Calculations on the Sc-Cu pair (Sc_Hf–Cu_i) in monoclinic HfO2 (charge +1, spin 1/2, about C1 symmetry, nucleus: Sc with 7 O at 2.05 to 2.33 Å and 1 Cu at 2.51 Å, part of the defect, 2.51 Å from the atom with the most spin) with DD-PBE0 on HSE06 geometries (remark: not checked against measurements) yield a quadrupole coupling eQVzz/h of ⁴⁵Sc of 11.5 MHz. Calculations on the band of the Hf-Cl stretch of Cl bonded to Hf (2 modes per cell) at the reacting site after the step O-HfCl3* + tBuOH → O-HfCl2(OtBu)* + HCl (earlier: HfCl4 binds at O-H and loses Cl as HCl) on OH-terminated α-cristobalite SiO2(101) with 4.9 single Si-OH groups per nm² (1.6 nm² supercell) with DFT-PBEsol (remark: the product may have lower forms) yield a mean length of the stretching bonds of 2.345 Å.